1. brookite TiO$_{2}$ with 4 Ti replaced by Sn in a cell of 8 formula units, single stress-free SQS cell, P1: r²SCAN+rVV10 (remark: not checked against measurements; the brookite cell's phonons weren't tested) mean Sn–X distance (X = bonded atom) 2.050 Å, effective number of neighbours coordinating tin 6, mean Ti–X distance (X = bonded atom) 1.959 Å, effective number of neighbours coordinating titanium 5.8